Calculated properties

- (101) face of alpha-cristobalite SiO₂ carrying 4.9 hydroxyls per square nanometre as single silanols, Cl atom (in C3H9ClSbSiTe; bonded to Sb) of the adsorbed product of the step O-SbCl2* + Te(SiMe3)2 → O-SbCl(Te(SiMe3))* + SiMe3Cl (earlier: SbCl3 binds at O-H and loses Cl as HCl), θ = 0.61 nm⁻²: r2SCAN on r2SCAN+rVV10 geometries (remark: the product may have lower forms; less sure, as electrons probably drifted into a level that the hole pulls down) Bader charge of Cl (with the core hole, counting its charge) 0.07 e, adsorbate's gain of Bader electrons with the core hole (which overstates the charge transfer) 0.14
- bare amorphous Al2O3, Cl atom (in ClH2Si; bonded to Si) of reacted SiH2Cl2 (split into ClH2Si (on O) and Cl (on Al)), coverage 0.90 per nm²: r2SCAN on r2SCAN+rVV10 geometries (remark: one small patch, and a learned potential made the glass; other products may be lower) Bader charge of Cl (ground state) -0.76 e, Bader charge of Cl (with the core hole, counting its charge) 0.04 e, adsorbate's gain of Bader electrons with the core hole (which overstates the charge transfer) 0.11
- (NH₂ + H)/Si(100)-(2×1) (one pair per dimer, all NH₂ on one side of the row), Cl atom (bonded to Ta; one of 5 alike) of intact adsorbed TaCl5, θ = 0.85 nm⁻²: r2SCAN on r2SCAN+rVV10 geometries (remark: less sure, as electrons probably drifted into a level that the hole pulls down) Bader charge of Cl (with the core hole, counting its charge) 0.08 e, adsorbate's gain of Bader electrons with the core hole (which overstates the charge transfer) 0.15
- clean (100)-oriented TiN surface, Cl atom (in ClGa; bonded to Ga, and to Ti of the surface) of reacted GaCl3 (split into ClGa (on Ti) and 2 × Cl (on Ti)), θ = 0.86 nm⁻²: r2SCAN on r2SCAN+rVV10 geometries (remark: other products may be lower) Bader charge of Cl (ground state) -0.70 e, Bader charge of Cl (with the core hole, counting its charge) -0.03 e, adsorbate's gain of Bader electrons with the core hole (which overstates the charge transfer) 0.36
- hydroxylated monoclinic HfO2(-111), with 2.3 terminal OH and 2.3 bridging OH per nm², Cl atom (in Cl5W; bonded to W; Cl-W 2.28 Å; one of 2 alike) of reacted WCl6 (split into Cl5W (on Hf and O) and Cl (on Hf)), coverage 0.76 per nm²: r2SCAN on r2SCAN+rVV10 geometries (remark: other products may be lower) Bader charge of Cl (ground state) -0.42 e, range of the initial-state Cl 2p3/2 shifts over the like atoms (highest less lowest) 0.35 eV
- clean Si-Co-Si trilayer-terminated CoSi₂(111), Cl atom (in AlCl2; bonded to Al; one of 2 alike) of reacted AlMeCl2 (split into AlCl2 (on Co) and CH3 (on Si)), θ = 0.91 nm⁻²: r2SCAN on r2SCAN+rVV10 geometries (remark: other products may be lower) Bader charge of Cl (ground state) -0.80 e, Bader charge of Cl (with the core hole, counting its charge) -0.04 e, adsorbate's gain of Bader electrons with the core hole (which overstates the charge transfer) 0.55, range of the initial-state Cl 2p3/2 shifts over the like atoms (highest less lowest) 0.32 eV
- θ-TaN(0001), with a full layer of NH in the places of the next N, Cl atom (in Cl3Ta; bonded to Ta; accepting an H bond from N; Cl-Ta 2.51 Å) of the adsorbed product of the step N-TaCl4* + H → N-TaCl3* + HCl (earlier: TaCl5 binds at N-H and loses Cl as HCl), θ = 1.12 nm⁻²: r2SCAN on r2SCAN+rVV10 geometries (remark: an idealized termination; the program warned about the relaxation's electronic state; the product may have lower forms) Bader charge of Cl (ground state) -0.69 e, Bader charge of Cl (with the core hole, counting its charge) 0.01 e, adsorbate's gain of Bader electrons with the core hole (which overstates the charge transfer) 0.55